the interstitial O<sub>2</sub> molecule in InGaZnO<sub>4</sub> (amorphous, low density, 4.75 g/cm³) (void-adjacent site where it sits as triplet O<sub>2</sub> in charge state 0, neither O bonded to a metal) was studied in HISS (remark: a learned potential made the glass; not checked against measurements, and a related check on crystals missed; one site in one model), where its effective correlation energy U equals 0.39 eV.